PET-OMat-S (machine-learned potential) gives Ta2W3Al2 [R-3m, no. 166] a volume of 16.5 Å³/atom.
PBEsol predicts that Fe3Al [I4/mmm, no. 139] ((001) biaxial strain, ε_∥ = -3%, ε_⊥ = 0) has a theoretical electronic band gap of 0.00 eV. In experiments on unstrained Fe3Al (Fm-3m), the band gap is 0 eV (metallic, no gap).